Calculated properties

Formula; Space group; System; Method; Result
wurtzite GaN; -; B_Ga-Be_i complex, charge 0, C1 but nearly Cs symmetry, local vibrational mode: the 9th highest of 13, in a phonon gap; r²SCAN; "fractional contribution of the defect's boron atom to the kinetic energy of the mode 0.33; kinetic energy distribution (KED) fraction for the more strongly contributing of 2 N atoms located 1.52 Å from the defect B 0.16; fractional contribution to the mode's kinetic energy from the smaller contributor of 2 nitrogen atoms 1.52 Å from the defect's boron 0.13; fractional contribution of the defect's beryllium atom to the kinetic energy of the mode 0.07; mode kinetic energy fraction on N at 1.43 Å from the defect's B 0.05; mode kinetic energy fraction on N at 1.65 Å from the defect's Be 0.04"
zinc-blende InP; F-43m; Cd on In's site next to P on In's site, charge -1, C1 symmetry, local vibrational mode: the 5th highest of 10, mostly of atoms other than the defect's P, in a phonon gap; r²SCAN; "E_kin(atom)/E_kin(mode) for one P at 2.23 Å from the defect P 0.59; E_kin(atom)/E_kin(mode) for one P at 2.26 Å from the defect P 0.10; E_kin(atom)/E_kin(mode) for one P at 2.28 Å from the defect P 0.04; fractional contribution of the defect's phosphorus atom to the kinetic energy of the mode 0.04; kinetic energy fraction of the mode localized on a P atom near the defect 0.03"